ωB97M-V/SMD//B3LYP-D4 with no outer waters predicts that the water-solvated [In(H2PO4)3(H2O)3] complex (octahedral, singlet, ligand bound by 3 phosphoryl O, protonated at phosphoryl O ×6; ligand, in any protonation state: phosphate) has an ε_HOMO of -10.804 eV, a lowest unoccupied MO energy (orbital may be spatially diffuse) of 0.222 eV, a solvation free energy (continuum model) of -239.1 kJ mol⁻¹ and a total dipole moment of 21.20 D.
ωB97M-V/SMD//B3LYP-D4 with no outer waters predicts that [Rh(SO4)(H2O)5]⁺ in aqueous solution (octahedral, singlet, ligand bound by 1 sulfuryl O; ligand, in any protonation state: sulfate) has an ε_HOMO of -10.406 eV, a lowest unoccupied MO energy (orbital may be spatially diffuse) of -0.369 eV, a solvation free energy (continuum model) of -544.9 kJ mol⁻¹ and a dipole moment (origin at the center of mass) of 26.26 D.
ωB97M-V/SMD//B3LYP-D4 with no outer waters predicts that CeBr(H2O)8³⁺ (aq) (tricapped trigonal prismatic, singlet) has an ε_HOMO of -10.251 eV, a lowest unoccupied MO energy (orbital may be spatially diffuse) of -3.311 eV, a solvation free energy (continuum model) of -1869.9 kJ mol⁻¹ and a dipole moment (origin at the center of mass) of 21.64 D.
ωB97M-V/SMD//B3LYP-D4 with no outer waters gives the WO2F2(OH)2³⁻ ion in water solution (octahedral, spin multiplicity 2) an ε_HOMO of -5.518 eV, a lowest unoccupied MO energy (orbital may be spatially diffuse) of 1.150 eV, a solvation free energy (continuum model) of -1959.9 kJ mol⁻¹ and a dipole moment (origin at the center of mass) of 5.14 D.
ωB97M-V/SMD//B3LYP-D4 with no outer waters gives aqueous [Pd(C3H4N2)2(H2O)2]²⁺ (square planar, singlet, ligand bound by 2 ring N, protonated at ring N ×2; ligand, in any protonation state: imidazole) an ε_HOMO of -9.524 eV, a lowest unoccupied MO energy (orbital may be spatially diffuse) of -0.152 eV, a solvation free energy (continuum model) of -749.0 kJ mol⁻¹ and a dipole moment (origin at the center of mass) of 3.69 D.
ωB97M-V/SMD//B3LYP-D4 with no outer waters predicts that the [Ru(C2O4)2(OH)(H2O)]²⁻ anion in water (octahedral, doublet, ligand bound by 4 carboxyl O; ligand, in any protonation state: oxalate) has an ε_HOMO of -8.403 eV, a lowest unoccupied MO energy (orbital may be spatially diffuse) of -0.028 eV, a solvation free energy (continuum model) of -784.4 kJ mol⁻¹ and a dipole moment (origin at the center of mass) of 13.12 D.
ωB97M-V/SMD//B3LYP-D4 with no outer waters predicts that the water-solvated [Sn(NO3)2(H2O)2] complex (roughly pentagonal pyramidal, singlet, ligand bound by 4 O; ligand, in any protonation state: nitrate) has an ε_HOMO of -10.234 eV, a lowest unoccupied MO energy (orbital may be spatially diffuse) of 0.393 eV, a solvation free energy (continuum model) of -121.6 kJ mol⁻¹ and a total dipole moment of 12.07 D.
ωB97M-V/SMD//B3LYP-D4 with no outer waters gives the water-solvated [Sr(NO3)(OH)(H2O)6] complex (distorted dodecahedral, singlet, ligand bound by 1 O; ligand, in any protonation state: nitrate) an ε_HOMO of -10.260 eV, a lowest unoccupied MO energy (orbital may be spatially diffuse) of 0.422 eV, a solvation free energy (continuum model) of -152.4 kJ mol⁻¹ and a total dipole moment of 14.06 D.
ωB97M-V/SMD//B3LYP-D4 with no outer waters predicts that aqueous [Pb(HPO4)(H2O)4] (roughly square pyramidal, singlet, ligand bound by 1 phosphoryl O, protonated at phosphoryl O; ligand, in any protonation state: phosphate) has an ε_HOMO of -9.822 eV, a lowest unoccupied MO energy (orbital may be spatially diffuse) of 0.685 eV, a solvation free energy (continuum model) of -240.5 kJ mol⁻¹ and a total dipole moment of 18.12 D.
ωB97M-V/SMD//B3LYP-D4 with no outer waters predicts that [Te(C4H3O6)(OH)4]- (solvent: water) (octahedral, singlet, ligand bound by 2 alcohol O, protonated at carboxyl O; ligand, in any protonation state: L-tartrate) has an ε_HOMO of -9.678 eV, a lowest unoccupied MO energy (orbital may be spatially diffuse) of -0.546 eV, a solvation free energy (continuum model) of -300.0 kJ mol⁻¹ and a dipole moment (origin at the center of mass) of 16.71 D.
ωB97M-V/SMD//B3LYP-D4 with no outer waters predicts that [Cu(C7H6N2)(H2O)5]²⁺(aq) (octahedral, doublet, ligand bound by 1 ring N, protonated at ring N; ligand, in any protonation state: benzimidazole) has an ε_HOMO of -9.099 eV, a lowest unoccupied MO energy (orbital may be spatially diffuse) of -0.935 eV, a solvation free energy (continuum model) of -809.5 kJ mol⁻¹ and a dipole moment (origin at the center of mass) of 8.38 D.
ωB97M-V/SMD//B3LYP-D4 with no outer waters predicts that [La(H3SiO4)(OH)(H2O)6]⁺ in aqueous solution (square antiprismatic, singlet, ligand bound by 1 O, protonated at O ×3; ligand, in any protonation state: silicate) has an ε_HOMO of -10.276 eV, a lowest unoccupied MO energy (orbital may be spatially diffuse) of 0.313 eV, a solvation free energy (continuum model) of -525.0 kJ mol⁻¹ and a dipole moment (origin at the center of mass) of 25.61 D.